First-principles data

Compound	System	Theory	Remark	Mean ICOHP of the intact back bonds to Au before the modification (surface Au bonded to 1 F of the added atoms) [eV]	Mean ICOHP of the intact back bonds to Au after the modification (surface Au bonded to 1 F of the added atoms) [eV]
Au(100) surface carrying 0.7 adsorbed fluorine atoms per nm², with no termination before adsorption	1.34 nm² surface cell	r2SCAN+rVV10	from a provisional projection	-0.71	-0.65